compound & space group & system & functional & remark & result \\
\hline
Ir & Fm-3m & Cd migration by the vacancy mechanism, on Ir's site, paired with a vacancy of Ir & RPBE on r2SCAN geometries & the same calculation in r2SCAN missed its lab check on differences between solutes & Q with thermal equilibrium vacancies 3.62 eV; activation energy of diffusion at a fixed vacancy concentration 2.13 eV \\
the reaction SiH2CH3* → CH3* + SiH2* on Mo/Si-terminated tetragonal MoSi2(110) & - & - & rev-vdW-DF2 & - & C-Si separation at the saddle point for the dissociating bond 2.46 Å; magnitude of the imaginary vibrational wavenumber at the saddle point, slab kept rigid 176 1/cm; total net Bader charge of the adsorbed species in the TS geometry -0.35 e; zero-point vibrational energy correction to the forward reaction barrier -0.04 eV \\
amorphous In-Ga oxide (In:Ga = 3:1) & - & O atom (bonded to 3 In and 1 Ga; 3.11 Å from the defect) at interstitial H (charge -1; as a hydroxyl; nearest metals Ga at 2.3 Å, Ga at 2.4 Å, In at 2.8 Å, In at 3.0 Å and In at 3.1 Å) & HSE06 on r2SCAN geometries & such values missed their lab check; a learned potential made the glass; it may ionize in a larger cell; metals trap two of the electrons, and in HSE06 such forms are almost never as stable as charge +1 & ¹⁷O quadrupolar coupling constant C_Q 2.26 MHz \\
reaction Ni(CH2CHCH2)(Cp)* → Ni(Cp)* + CH2CHCH2* on Al/Ni-terminated NiAl(110) precovered with 12.8 Al per nm² & - & slab cell with a surface area of 0.94 nm² & harmonic transition-state theory on r2SCAN+rVV10//rev-vdW-DF2 & the same calculation in rev-vdW-DF2 missed its lab check on clean surfaces' barriers; the barrier may be far too high, as the path may not begin at the reactant's lowest pose; the surface itself rearranges; may be too fast, as any rise to the separated fragments isn't counted & log10 of the reactive sticking coefficient at 300 °C -2.8 \\
hydroxyl-terminated hexagonal La2O3(0001) with a surface OH density of 10.0 nm⁻² & - & band of the O-H stretch of weakly hydrogen-bonded OH bonded to three La (2 modes per cell) at the reacting site after the step O-H* + MoO2Cl2 → O-MoO2Cl* + HCl, 1.2 nm² per periodic cell & rev-vdW-DF2 & not checked against measurements; one of several forms of this termination; the product may have lower forms & out-of-plane IR intensity per cell 33 km/mol \\
Zr(CH3C(CH2)CH3)CpCl2 adsorbed on Al-terminated D023-ZrAl3(110) & - & - & rev-vdW-DF2 & a bond is so stretched that an adsorbate may be little more than its pieces; some starts fell apart, so it may be short-lived & longest intra-adsorbate C-C bond length 1.54 Å; longest zirconium-carbon bond length in the adsorbate 2.57 Å; d(Zr–Cl) in the adsorbate 2.66 Å \\
an O vacancy with added F near the interface of amorphous Al2O3 on β-Ga2O3(-201) & - & 6.0 Å into the β-Ga2O3 from interface 1 & HISS & one site in one model; not checked against measurements & energy released on binding a free F atom, with the defect in charge state +1 both before and after 6.57 eV; binding energy (positive if bound) relative to a free F atom (Fermi level at the VBM of β-Ga2O3) 2.25 eV; binding energy (positive if bound) relative to a free F atom (Fermi level at mid-gap of β-Ga2O3) 4.92 eV; binding energy (positive if bound) relative to a free F atom (Fermi level at the CBM of β-Ga2O3) 4.82 eV \\
adsorbate-free Co (0001) facet & - & C atom (bonded to H, 2 C and Mo, and to Co of the surface) of intact adsorbed Mo(C6H6)2, surface concentration Γ = 1.19 nm⁻² & r2SCAN on r2SCAN+rVV10 geometries & partly dissociated, with a bond stretched by over 18% & ground-state partial charge on C from Bader analysis -0.30 e; Bader charge of C with the core hole (hole charge included) -1.20 e; adsorbate Bader electron gain in the core-hole state (overstates charge transfer) 0.93 \\
Si4O5N2 on (001)-oriented Si & - & Si dangling bond (backed by three Si, a centre of the Pb family) near the interface, 0.9 Å into the Si from interface 1, total charge 0, reaction: Si• + H2 → Si-H + H & DFT-r2SCAN & one path at one site in one model; the same calculation in HSE06 missed its lab check & reaction energy from isolated reactants to isolated products 1.47 eV \\
thermal ALD cycle Mo(CO)6 / purge / H2 / purge for Mo on Mo(321) & - & doses: 10 Pa for 2 s then 100 Pa for 10 s, with 5 s purges & a mean-field microkinetic model on rev-vdW-DF2 (worse than guessing on published processes) & this model missed its lab check; every site acts as a step edge in the model; the model has no sink for the precursor's carbon, so any that stays limits growth; saturation is unsure, as dense layers rebuild the surface; unlimited, CVD-like growth from an endless supply of gas, with solid C favoured & net areal density of Mo atoms added per cycle at 200 °C 85 atoms/nm² \\
wurtzite AlN & P63mc & Ca on Al's site next to interstitial H, charge -1, spin 1/2, about Cs symmetry & DD-PBE0 on HSE06 geometries & this charge is never the stable one & spin population summed over all Al atoms 0.07 electrons; spin population summed over all Ca atoms 0.00 electrons; spin population summed over all H atoms 0.50 electrons; spin population summed over all N atoms 0.43 electrons \\
amorphous In-Ga mixed oxide with a molar In-to-Ga ratio of 1:5 & - & Ga atom (bonded to 4 O at 1.79 to 1.88 Å), defect-free, melt-quenched sample 3 & LAK on r2SCAN geometries & such values missed their lab check; a learned potential made the glass & C_Q(⁷¹Ga) -13.1 MHz \\